First-principles data

| compound | symmetry | method | V/N [Å^3/atom] |
|---|---|---|---|
| Zr2P3I3 | Pm | r²SCAN+D3(BJ) | 26.8 |
| Er2CoC4 | No. 72 | PBE | 12.6 |